Simulation summary

compound	space group	functional	formation energy from the elements [eV per atom]
PtPd4Au4	I4/mmm, no. 139	PET-OMAD-S (machine-learned potential)	-0.06